Task: estimate the DFT (r2SCAN) result for Os (P63/mmc, hexagonal) (sheared along [2-1-10] on (0001), cell otherwise free to relax) (remark: past the first instability in r2SCAN).
Answer: interatomic distance of the Os-Os neighbours stretched most by the load at 10.5% strain in shear 2.823 Å, interatomic distance of the Os-Os neighbours stretched most by the load at 12.2% strain in shear 2.854 Å, interatomic distance of the Os-Os neighbours stretched most by the load at 14% strain in shear 2.886 Å, interatomic distance of the Os-Os neighbours stretched most by the load at 15.6% strain in shear 2.916 Å, interatomic distance of the Os-Os neighbours stretched most by the load at 17.5% strain in shear 2.956 Å and interatomic distance of the Os-Os neighbours stretched most by the load at 21% strain in shear 3.036 Å